vdW-DF3-opt1 run on Sc3Ga intermetallic (Pm-3m, #221) (remark: doubtful: it includes the strain energy of another functional's geometry) finished: enthalpy of formation = -0.34 eV/atom
DFT-r2SCAN run on manganese silver aluminum sulfide (Mn2Ag2AlS6) (C2/m, #12) (remark: doubtful: it includes the strain energy of another functional's geometry) finished: enthalpy of formation = -0.68 eV/atom
BEEF-vdW run on ordered NbMo0.5W0.5Se4 (Pm, #6) (remark: doubtful: it includes the strain energy of another functional's geometry) finished: enthalpy of formation = -0.67 eV/atom
DFT (LDA) run on ordered PtS0.5Se1.5 (Pm, #6), freestanding sheet, 1-layer-thick film (remark: doubtful: it includes the strain energy of another functional's geometry) finished: enthalpy of formation = -0.30 eV/atom
MACE-MPA-0 (machine-learned potential) run on CoGa2 intermetallic (I4/mmm, #139) finished: enthalpy of formation = -0.22 eV/atom
DFT-r2SCAN run on MgCuPI (Pmm2, #25) finished: enthalpy of formation = -0.37 eV/atom
DFT-r2SCAN run on Ti3Rh3Pt3CuPd2 (P-1) finished: enthalpy of formation = -0.76 eV/atom
DFT-r2SCAN run on Ir2PtNiAl4 (P4mm) finished: enthalpy of formation = -0.93 eV/atom
OFR2 run on barium titanium aluminum oxide (Ba3TiAl2O9) (P-3m1, #164) (remark: doubtful: it includes the strain energy of another functional's geometry) finished: enthalpy of formation = -2.85 eV/atom
DFT-PBEsol run on Nb2MoSiGe (Pmc21, #26) finished: enthalpy of formation = -0.49 eV/atom
DFT-PBEsol run on Zr5MoRh4 intermetallic (P4/mmm, #123) finished: enthalpy of formation = -0.63 eV/atom
DFT-r2SCAN run on Mg2NiS4 (Imma) finished: enthalpy of formation = -0.89 eV/atom
DFT (LDA) run on SnGeSe3 (P21/c, #14) (remark: doubtful: it includes the strain energy of another functional's geometry) finished: enthalpy of formation = -0.30 eV/atom
DFT-r2SCAN run on Ti4Nb3MoFe4 intermetallic (P2/m, #10) finished: enthalpy of formation = 0.09 eV/atom
DFT-HSE06 run on ordered Ag3PTe3.5S0.5 (Pm, #6) finished: enthalpy of formation = -0.09 eV/atom
DFT-PBEsol run on Bi7SbP6Se2 (Cm) finished: enthalpy of formation = 0.01 eV/atom
DFT-PBEsol run on A15 Nb3Au finished: enthalpy of formation = -0.13 eV/atom
PET-OMAD-S+D3(BJ) (machine-learned potential) run on Sb2SeTe2 (C2/m, #12), freestanding sheet, 1-layer-thick film finished: enthalpy of formation = -0.01 eV/atom
SevenNet-0 (machine-learned potential) run on RuNi2Pt3 intermetallic (Amm2, #38) finished: enthalpy of formation = 0.02 eV/atom
DFT-r2SCAN run on scandium rhodium cobalt silicide (ScRhCoSi2) (I-4m2, #119) finished: enthalpy of formation = -0.90 eV/atom
BEEF-vdW run on Cu3Pt2Ag4 intermetallic (Fmm2, #42) (remark: doubtful: it includes the strain energy of another functional's geometry) finished: enthalpy of formation = 0.04 eV/atom
DFT-HSE06 run on yttrium sulfide (Y5S6) (C2/m, #12) (remark: doubtful: it includes the strain energy of another functional's geometry) finished: enthalpy of formation = -2.29 eV/atom
DFT-PBEsol run on Fe3CuSb4Te4 (Pm) (remark: not the ground state) finished: enthalpy of formation = 0.25 eV/atom
SevenNet-l3i5 (machine-learned potential) run on CaScBi2 intermetallic (R-3m, #166) finished: enthalpy of formation = -0.70 eV/atom